Simulation summary

GaN, V_Ga–F_i, charge +1, spin 3/2, about C3v symmetry, nucleus: Ga with 4 N at 1.94 to 1.98 Å, 4.94 Å from the atom with the most spin | r²SCAN on HSE06 geometries (remark: a state with opposed spins is lower; the ground state is unsure; the isotropic part lacks core polarization; in a test radical the isotropic part was over 25% off the all-electron value) | A_iso(⁶⁹Ga) -3.86 MHz | anisotropic part (A∥ − a_iso)/2 of the ⁶⁹Ga hyperfine interaction 0.39 MHz